DFT results

[HSE06 on r2SCAN geometries] amorphous oxide with a metal composition of In:Ga:Zn = 5:1:3, O atom (bonded to 3 In and 1 Zn; 3.20 Å from the defect) at interstitial H (charge -1; as H on metal; nearest metals In at 2.0 Å, In at 2.0 Å, Zn at 2.6 Å, Zn at 3.0 Å and Ga at 3.2 Å) (remark: such values missed their lab check; a learned potential made the glass; usually not the lowest form at this charge): ¹⁷O QCC (C_Q) = -1.50 MHz
[HSE06 on r2SCAN geometries] amorphous In-Ga-O with In:Ga = 3:1, O atom (bonded to 3 In and 1 Ga at 1.86 to 2.40 Å), pristine structure from quench run 7 (remark: such values missed their lab check; a learned potential made the glass): ¹⁷O QCC (C_Q) = -3.07 MHz
[HSE06 on r2SCAN geometries] amorphous In2O3, O atom (bonded to 3 In; to 4 In without the defect; 2.51 Å from the defect) at an O vacancy holding two H (charge +2; as one H on metal and a hydroxyl; the missing O was bonded to 4 In; nearest metals In at 2.0 Å, In at 2.3 Å, In at 2.4 Å, In at 2.9 Å and In at 4.0 Å) (remark: such values missed their lab check; a learned potential made the glass): ¹⁷O QCC (C_Q) = 5.25 MHz
[r2SCAN] amorphous In-Ga-O with In:Ga = 1:2, O atom (bonded to 3 In at 2.10 to 2.16 Å), pristine structure from quench run 5 (remark: such values missed their lab check; a learned potential made the glass): ¹⁷O QCC (C_Q) = 5.25 MHz, quadrupolar asymmetry parameter ηQ = 0.22
[r2SCAN] amorphous In-Zn-O with In:Zn = 2:1, O atom (bonded to 3 In and 1 Zn; 3.94 Å from the defect) at interstitial H (charge -1; as a hydroxyl; nearest metals Zn at 2.1 Å, Zn at 2.4 Å, In at 2.7 Å, In at 2.8 Å and In at 2.9 Å) (remark: such values missed their lab check; a learned potential made the glass; it may ionize in a larger cell; metals trap two of the electrons, and in HSE06 such forms are almost never as stable as charge +1): ¹⁷O QCC (C_Q) = -1.83 MHz, quadrupolar asymmetry parameter ηQ = 0.55
[HSE06 on r2SCAN geometries] amorphous oxide with a metal composition of In:Ga:Zn = 2:1:3, O atom (bonded to 3 In and 1 Ga; 3.00 Å from the defect) at an O vacancy holding one H (charge -1; as H on metal; the missing O was bonded to 1 Ga and 3 Zn; nearest metals Ga at 1.8 Å, Zn at 1.9 Å, Zn at 2.5 Å, Zn at 2.9 Å and Zn at 3.3 Å) (remark: such values missed their lab check; a learned potential made the glass; it may ionize in a larger cell; metals trap two of the electrons, and in HSE06 such forms are almost never as stable as charge +1; the sign means little, as η is near 1): ¹⁷O QCC (C_Q) = 2.00 MHz
[HSE06 on r2SCAN geometries] amorphous Ga-Zn-O with Ga:Zn = 5:1, O atom (bonded to 3 Ga; 2.07 Å from the defect) at an O vacancy (charge 0; the missing O was bonded to 3 Ga; nearest metals Ga at 1.5 Å, Ga at 1.6 Å, Ga at 2.3 Å, Ga at 3.4 Å and Ga at 3.4 Å) (remark: such values missed their lab check; a learned potential made the glass): ¹⁷O QCC (C_Q) = 5.97 MHz
[HSE06 on r2SCAN geometries] amorphous oxide with a metal composition of In:Ga:Zn = 2:3:1, O atom (bonded to 3 In; 2.86 Å from the defect) at an O vacancy (charge 0; the missing O was bonded to 1 In and 2 Ga; nearest metals In at 1.6 Å, Ga at 1.8 Å, Ga at 2.1 Å, In at 2.9 Å and In at 3.6 Å) (remark: such values missed their lab check; a learned potential made the glass): ¹⁷O QCC (C_Q) = 6.14 MHz
[LAK on r2SCAN geometries] amorphous In-Ga-Zn oxide (In:Ga:Zn = 10:1:1), O atom (bonded to 3 In; 3.36 Å from the defect) at an O vacancy with one H 3.6 Å away (charge -1; as H on metal; the missing O was bonded to 3 In and 1 Zn; the metals nearest to the vacant site are In at 1.7 Å, In at 2.0 Å, In at 2.3 Å, In at 3.5 Å and In at 3.9 Å) (remark: such values missed their lab check; a learned potential made the glass; it may ionize in a larger cell; metals trap two of the electrons, and in HSE06 such forms are almost never as stable as charge +1): ¹⁷O QCC (C_Q) = 5.52 MHz
[r2SCAN] amorphous oxide with a metal composition of In:Ga:Zn = 3:1:2, O atom (bonded to 1 Ga and 2 Zn; 3.87 Å from the defect) at interstitial H (charge -1; as a hydroxyl; nearest metals Ga at 2.3 Å, Zn at 2.5 Å, In at 2.6 Å, In at 2.8 Å and Zn at 2.8 Å) (remark: such values missed their lab check; a learned potential made the glass; it may ionize in a larger cell; metals trap two of the electrons, and in HSE06 such forms are almost never as stable as charge +1): ¹⁷O QCC (C_Q) = 4.12 MHz, quadrupolar asymmetry parameter ηQ = 0.65
[LAK on r2SCAN geometries] Ga2O3 (amorphous), O atom (bonded to 3 Ga; 3.90 Å from the defect) at interstitial H (charge +1; as a hydroxyl; nearest metals Ga at 2.4 Å, Ga at 2.4 Å, Ga at 2.6 Å, Ga at 2.7 Å and Ga at 3.4 Å) (remark: such values missed their lab check; a learned potential made the glass): ¹⁷O QCC (C_Q) = 5.13 MHz
[LAK on r2SCAN geometries] amorphous In-Ga-O with In:Ga = 1:1, O atom (bonded to 2 In and 1 Ga; 3.82 Å from the defect) at an O vacancy holding two H (charge +2; as one H on metal and a hydroxyl; the missing O was bonded to 2 In and 2 Ga; nearest metals Ga at 2.0 Å, In at 2.3 Å, Ga at 2.3 Å, In at 3.0 Å and In at 3.3 Å) (remark: such values missed their lab check; a learned potential made the glass): ¹⁷O QCC (C_Q) = 5.51 MHz
[HSE06 on r2SCAN geometries] amorphous oxide with a metal composition of In:Ga:Zn = 3:2:1, O atom (bonded to 1 In and 2 Ga at 1.83 to 2.13 Å), pristine structure from quench run 6 (remark: such values missed their lab check; a learned potential made the glass): ¹⁷O QCC (C_Q) = 5.94 MHz
[LAK on r2SCAN geometries] amorphous In-Zn-O with In:Zn = 5:1, O atom (bonded to 2 In and 2 Zn; 3.15 Å from the defect) at interstitial H (charge +1; as a hydroxyl; nearest metals Zn at 2.4 Å, In at 2.6 Å, Zn at 2.7 Å, In at 2.7 Å and In at 2.8 Å) (remark: such values missed their lab check; a learned potential made the glass; the sign means little, as η is near 1): ¹⁷O QCC (C_Q) = 2.33 MHz
[LAK on r2SCAN geometries] amorphous Ga-Zn oxide (Ga:Zn = 2:1), O atom (bonded to 1 Ga and 2 Zn; 3.79 Å from the defect) at an O vacancy holding two H (charge 0; as two H on metals; the missing O was bonded to 3 Ga; nearest metals Ga at 1.8 Å, Ga at 2.1 Å, Ga at 2.2 Å, Zn at 3.4 Å and Ga at 3.5 Å) (remark: such values missed their lab check; a learned potential made the glass): ¹⁷O QCC (C_Q) = 5.25 MHz
[r2SCAN] amorphous In-Ga-O with In:Ga = 1:5, O atom (bonded to 2 In and 2 Ga at 1.90 to 2.32 Å), pristine structure from quench run 4 (remark: such values missed their lab check; a learned potential made the glass): ¹⁷O QCC (C_Q) = 2.23 MHz, quadrupolar asymmetry parameter ηQ = 0.70
[r2SCAN] amorphous oxide with a metal composition of In:Ga:Zn = 3:1:1, O atom (bonded to 2 In and 1 Ga; to 3 In and 1 Ga without the defect; 3.05 Å from the defect) at an O vacancy holding two H (charge +2; as one H on metal and a hydroxyl; the missing O was bonded to 1 In and 2 Ga; nearest metals Ga at 1.9 Å, Ga at 2.2 Å, In at 2.8 Å, In at 3.4 Å and In at 3.5 Å) (remark: such values missed their lab check; a learned potential made the glass): ¹⁷O QCC (C_Q) = 3.65 MHz, quadrupolar asymmetry parameter ηQ = 0.53
[HSE06 on r2SCAN geometries] amorphous oxide with a metal composition of In:Ga:Zn = 1:4:1, O atom (bonded to 3 Ga; 3.38 Å from the defect) at an O vacancy holding one H (charge -1; as H on metal; the missing O was bonded to 1 In and 2 Ga; nearest metals In at 1.8 Å, Ga at 1.8 Å, Ga at 2.4 Å, Ga at 3.2 Å and Ga at 3.3 Å) (remark: such values missed their lab check; a learned potential made the glass; metals trap two of the electrons, and in HSE06 such forms are almost never as stable as charge +1; the sign means little, as η is near 1): ¹⁷O QCC (C_Q) = 4.26 MHz
[r2SCAN] amorphous oxide with a metal composition of In:Ga:Zn = 1:3:2, O atom (bonded to 2 Ga and 1 Zn at 1.83 to 1.99 Å), pristine structure from quench run 8 (remark: such values missed their lab check; a learned potential made the glass): ¹⁷O QCC (C_Q) = 5.12 MHz, quadrupolar asymmetry parameter ηQ = 0.27
[HSE06 on r2SCAN geometries] amorphous Ga-Zn-O with Ga:Zn = 1:1, O atom (bonded to 3 Ga at 1.86 to 1.89 Å), pristine structure from quench run 6 (remark: such values missed their lab check; a learned potential made the glass): ¹⁷O QCC (C_Q) = 6.20 MHz
[r2SCAN] amorphous Ga-Zn-O with Ga:Zn = 1:5, O atom (bonded to 4 Zn at 1.90 to 1.98 Å), pristine structure from quench run 4 (remark: such values missed their lab check; a learned potential made the glass): ¹⁷O QCC (C_Q) = -1.72 MHz, quadrupolar asymmetry parameter ηQ = 0.39
[HSE06 on r2SCAN geometries] amorphous In-Zn-O with In:Zn = 1:1, O atom (bonded to 3 In and 1 Zn at 1.93 to 2.31 Å), pristine structure from quench run 5 (remark: such values missed their lab check; a learned potential made the glass): ¹⁷O QCC (C_Q) = 2.25 MHz
[HSE06 on r2SCAN geometries] amorphous In-Ga-Zn oxide (In:Ga:Zn = 1:2:1), O atom (bonded to 1 In and 2 Ga at 1.87 to 2.19 Å), defect-free, quenched sample 5 (remark: such values missed their lab check; a learned potential made the glass): ¹⁷O QCC (C_Q) = 5.95 MHz
[HSE06 on r2SCAN geometries] amorphous oxide with a metal composition of In:Ga:Zn = 1:1:4, O atom (bonded to 1 In and 3 Zn at 1.96 to 2.18 Å), pristine structure from quench run 5 (remark: such values missed their lab check; a learned potential made the glass): ¹⁷O QCC (C_Q) = -1.52 MHz